With rMS-RPBEl, we obtain for the (11-20) surface of Mg4Pt2GaGe (P-6m2) (10.9 Å film) a work function Φ of 4.11 eV. With r2SCAN, we obtain for the (100) surface of BaMoO4 (P21/m) (13.8 Å film) an E_surf of 0.38 J/m^2. Calculations on a (10-10)-oriented Rh2In2Sn surface (P-3m1, trigonal) (d_slab = 7.7 Å) with PBEsol yield a density of states within about 0.2 eV of the Fermi energy of 0.544 states/eV per atom. With r2SCAN, we obtain for Cd substituting for Al (Cd_Al) in Ac2VAlO6 (Fm-3m, cubic) (1 of 4 replaced) a total magnetic moment per cell of 7 μB and a largest atomic spin magnetic moment of 1.908 μB. With PBEsol+DMFT, we obtain for a slab cut parallel to the (0001) plane of FeCo4 (thickness ≈ 8 Å, indexed as {111} in the underlying cubic cell) a largest persistent d-electron local moment in the paramagnet of 2.173 μB and a largest instantaneous d-shell magnetic moment of 2.551 μB. Calculations on BaGa2Se4 (Cccm) with r²SCAN+D3(BJ) yield an enthalpy of formation of -1.28 eV per atom. With HSE06, we obtain for PbHgSeS (Pm) a calculated E_g of 1.17 eV. With r²SCAN+rVV10, we obtain for Ni substituting for Rh in Nb2RhCo2 (P4/mbm) (1 in 6) a substitution energy E_sub of 0.85 eV. Calculations on a (001)-oriented Zr6C2N surface (P4_2/mnm, tetragonal) (d_slab = 10.0 Å) with HSE06 yield a calculated E_g of 0.00 eV. With LDA, we obtain for a (010)-oriented SnBiSe3 surface (P2_1/m, monoclinic) (d_slab = 4.0 Å) (remark: doubtful: the gap is so narrow that the bands may be crossed or inverted) a calculated E_g of 0.06 eV. Calculations on PuOs2Si2 (I4/mmm, tetragonal) with LDA yield an enthalpy of formation of -0.56 eV per atom. With PBEsol, we obtain for a neutral Cu-on-Ge antisite in Cu5Ge (C2/m) (36-atom cell, Cu-rich) an E_form of 0.00 eV.